Relaxed structures from a DFT study of Al on Si's site next to P on Si's site in Si2N2O (Cmc21)

They can include metastable forms, forms that only their symmetry keeps from distorting, and reference structures, such as a clean host or a free molecule. Many lattices were held, and may come from another functional. Learned potentials proposed many of the starting structures, and made any amorphous part.

A supercell with the defect (1 Al, 64 N, 32 O, 1 P and 62 Si atoms, charge -1, net moment 1 μB), relaxed in HSE06:
160
Lattice="4.4423 8.2515 -9.7118 -4.4423 -8.2515 -9.7118 -13.327 -2.7505 0" pbc="T T T"
N -1.908 -0.731 -18.673
Si -11.745 -3.576 -16.996
Si -10.45 -0.822 -17.003
Si -7.299 -0.798 -17.007
Si -1.563 -0.839 -16.995
O -8.872 -1.137 -16.779
O -13.313 -3.902 -16.744
N -6.934 0.712 -16.259
N -11.37 -2.065 -16.243
N -6.391 -2.05 -16.245
N -2.482 -2.09 -16.241
N -1.949 0.652 -16.221
Si -10.463 -4.68 -14.57
Si -7.317 -4.669 -14.554
Si -11.758 -1.93 -14.571
Si -6.019 -1.918 -14.569
Si -2.874 -1.929 -14.574
Si -10.451 0.822 -14.57
Si -7.303 0.84 -14.579
Si -1.579 0.82 -14.562
O -8.894 -4.348 -14.329
O -4.444 -1.602 -14.344
O -8.879 1.146 -14.331
O -0.002 1.143 -14.324
N -10.833 -6.195 -13.835
N -11.397 -3.442 -13.823
N -6.396 -3.418 -13.817
N -2.507 -3.437 -13.813
N -10.83 -0.688 -13.818
N -6.927 -0.664 -13.817
N -1.972 -0.682 -13.807
N -6.393 2.08 -13.808
N -2.491 2.07 -13.801
Si -10.497 -6.335 -12.149
Si -7.344 -6.302 -12.126
Si -11.789 -3.609 -12.15
Si -6.061 -3.589 -12.123
Si -2.899 -3.584 -12.14
Si -10.451 -0.849 -12.148
Si -7.297 -0.824 -12.139
Si -1.615 -0.82 -12.137
Si -6.027 1.932 -12.137
Si -2.879 1.932 -12.135
Si -1.571 4.673 -12.134
Si 1.578 4.663 -12.141
O -8.923 -6.653 -11.908
O -4.469 -3.91 -11.906
O -13.372 -3.837 -11.908
O -8.875 -1.146 -11.914
O -4.454 1.624 -11.896
O 0.003 4.351 -11.896
N -15.282 -7.567 -11.385
N -11.393 -7.592 -11.39
N -11.018 -4.908 -11.385
N -7.041 -4.785 -11.43
N -11.358 -2.104 -11.397
N -6.375 -2.053 -11.379
N -2.509 -2.078 -11.383
N -10.838 0.657 -11.388
N -6.945 0.691 -11.383
N -1.984 0.683 -11.369
N -6.4 3.44 -11.381
N -2.49 3.434 -11.375
N 1.957 6.167 -11.386
Si -16.199 -10.168 -9.714
Si -14.901 -7.409 -9.713
Si -11.745 -7.369 -9.73
Si -6.03 -7.438 -9.699
P -10.288 -4.6 -9.674
Si -11.737 -1.959 -9.732
Si -5.985 -1.911 -9.697
Si -2.869 -1.907 -9.71
Si -10.463 0.803 -9.717
Si -7.317 0.829 -9.709
Si -1.565 0.829 -9.71
Si -6.018 3.582 -9.711
Si -2.862 3.587 -9.705
Si 1.586 6.309 -9.712
Si -1.568 6.353 -9.711
Al -7.384 -4.643 -9.625
O -13.325 -7.076 -9.47
O -4.441 -7.126 -9.486
O -4.418 -1.503 -9.493
O -8.895 1.143 -9.475
O 0.019 1.126 -9.49
O -4.44 3.886 -9.473
O 0.011 6.641 -9.475
N -15.273 -8.921 -8.961
N -11.349 -8.879 -8.961
N -10.796 -6.108 -8.988
N -11.385 -3.485 -8.975
N -2.508 -3.422 -8.952
N -10.821 -0.714 -8.965
N -6.931 -0.666 -8.953
N -1.927 -0.679 -8.953
N -6.402 2.079 -8.956
N -6.923 4.831 -8.954
N -1.963 4.847 -8.95
N 1.931 4.787 -8.963
N -6.94 -6.27 -8.919
N -6.291 -3.371 -8.918
N -2.466 2.085 -8.946
O -8.948 -4.367 -8.815
Si -10.416 -6.3 -7.293
Si -7.297 -6.344 -7.283
Si -11.747 -3.596 -7.284
Si -5.989 -3.566 -7.276
Si -2.863 -3.572 -7.273
Si -10.452 -0.841 -7.289
Si -7.302 -0.836 -7.285
Si -1.567 -0.821 -7.28
Si -6.016 1.921 -7.287
Si -2.864 1.931 -7.279
Si -1.585 4.688 -7.279
Si 1.566 4.661 -7.288
O -4.439 1.602 -7.064
O -8.874 -6.665 -6.977
O -13.322 -3.894 -7.039
O -4.418 -3.887 -6.966
O -8.88 -1.141 -7.039
O -0.011 4.359 -7.045
N -15.256 -7.567 -6.533
N -10.841 -4.823 -6.513
N -6.895 -4.833 -6.516
N -11.377 -2.081 -6.536
N -6.388 -2.064 -6.502
N -2.482 -2.064 -6.521
N -10.847 0.663 -6.533
N -6.937 0.679 -6.533
N -1.946 0.685 -6.526
N -6.38 3.432 -6.535
N -2.503 3.442 -6.523
Si -10.449 -4.669 -4.852
Si -7.298 -4.677 -4.863
Si -11.759 -1.926 -4.863
Si -2.867 -1.925 -4.851
Si -10.469 0.824 -4.86
Si -7.316 0.82 -4.864
Si -6.016 -1.923 -4.842
Si -1.585 0.831 -4.849
O -8.875 -4.354 -4.617
O -4.439 -1.608 -4.598
O -8.893 1.139 -4.629
O -0.005 1.143 -4.624
N -11.376 -3.426 -4.098
N -6.391 -3.431 -4.088
N -2.489 -3.438 -4.101
N -10.842 -0.682 -4.102
N -6.944 -0.683 -4.095
N -1.949 -0.682 -4.098
N -2.514 2.063 -4.104
Si -11.761 -3.57 -2.428
Si -10.466 -0.825 -2.429
Si -7.321 -0.837 -2.426
Si -1.586 -0.815 -2.422
O -13.334 -3.886 -2.193
O -8.895 -1.16 -2.193
N -11.381 -2.067 -1.673
N -6.392 -2.072 -1.667
N -1.973 0.683 -1.669
